DFT results

p(2×1)-O/Mo(110) (0.5 ML, threefold hollow), surface Mo atom (bonded to H, O and 10 Mo; 1.2 Å below the adsorbate-free surface's top heavy atom; one of 2 alike) beside reacted SiHMe3 (split into C3H9Si (on O) and H (on Mo)), adsorption density 0.89 nm⁻²; r²SCAN ΔSCF on r²SCAN+rVV10 geometries (remark: its lab check passed, but had no case like this; other products may be lower); Mo 3d5/2 BE (vs. E_F, one-point calibration to experiment): 227.84 eV; XPS chemical shift of Mo 3d5/2 from the substrate component: -0.05 eV; initial-state Mo 3d5/2 chemical shift referenced to the substrate signal: 0.10 eV; Mo 3d5/2 XPS shift due to final-state effects, measured from the substrate's own peak: -0.15 eV